Computed values

rev-vdW-DF2 run on P adsorbed on Si-terminated Mo3Si(110), 1.5 P/nm², most stable site finished: vibrational wavenumber of P in the frozen host (lowest of its three modes) = 85 cm⁻¹, P local vibrational mode (LVM) frequency, middle of three, host frozen = 188 cm⁻¹, frozen-host frequency of the hardest of the three vibrational modes of the phosphorus atom = 316 cm⁻¹